DFT results

VTc2As (Fm-3m), (331) surface by r2SCAN+rVV10 -> work function 4.4 eV
Y6In2HfN9 (P-31m), (11-22) surface by r2SCAN -> work function 2.0 eV
SrWN2(10-13) (P63/mmc, no. 194) by r2SCAN -> work function 2.1 eV
Mg13Cd4Al12(110) (I-43m, no. 217) by PBEsol -> work function 3.8 eV
TaWCoTl(001) (I4/mmm, no. 139) by r2SCAN -> work function 4.3 eV
TiIrGa5(101) (P4/mmm, no. 123) by r2SCAN -> work function 4.2 eV
Ba2IrO6(110) (Fm-3m, no. 225) by r2SCAN -> work function 5.5 eV
A15 Mo3Ga (Pm-3n), (111) surface by r2SCAN -> work function 4.1 eV
Pd2Al (I4/mmm), (110) surface by r2SCAN -> work function 4.7 eV
CsSc2PaS4 (R-3m), (0001) surface by PBEsol -> work function 1.6 eV
Sc4O5(101) (I4/m, no. 87) by r2SCAN -> work function 2.9 eV
Hf2TiMo3C6(11-20) (P63/mcm, no. 193) by r2SCAN -> work function 3.7 eV
MnPd2(210) (Pnma, no. 62) by r2SCAN -> work function 4.7 eV
Mo2P(421) (Pnnm, no. 58) by r2SCAN -> work function 4.5 eV
Pd5Cu2Si(201) (Pbam, no. 55) by r2SCAN -> work function 4.9 eV
Sc2Fe3Co(110) (Cmcm, no. 63) by r2SCAN -> work function 3.5 eV
Ti10Hg7N6(0001) (P-6m2, no. 187) by r2SCAN -> work function 4.5 eV
MoIrB(001) (Pnma, no. 62) by r2SCAN -> work function 4.3 eV
NiPt2(0001) (P-3m1, no. 164), no spin by r2SCAN+rVV10 -> work function 5.5 eV
B2 NiIn(110), no spin by r2SCAN -> work function 4.5 eV
Li3Ta8Ir8Al3Sn3Ge2(11-20) (R3m, no. 160) by r2SCAN -> work function 3.8 eV
Cu2SiO3 (P63/mmc), (10-10) surface by r2SCAN -> work function 5.7 eV
Mo9Zn7Al20(103) (Fmmm, no. 69) by r2SCAN -> work function 4.4 eV
Ta4CN3(10-14) (P63/mmc, no. 194) by r2SCAN -> work function 3.9 eV
Heusler Ir2MnAl(331) (Fm-3m, no. 225) by r2SCAN -> work function 4.8 eV
Sc2Ir3Al9(110) (Cmcm, no. 63) by r2SCAN -> work function 4.5 eV
Ni2Al5Ge(100) (P21/m, no. 11), no spin by r2SCAN -> work function 4.5 eV
Rb2Na(10-11) (P63/mmc, no. 194) by r2SCAN+rVV10 -> work function 2.2 eV
ScTiO3 (Pnma), (021) surface by r2SCAN -> work function 3.1 eV
MoTc2B(010) (Cmcm, no. 63), another cut by r2SCAN -> work function 4.9 eV
HfTiGa4(116) (I-4m2, no. 119) by r2SCAN -> work function 4.4 eV
ZrRhGe(101) (Pnma, no. 62) by r2SCAN -> work function 3.7 eV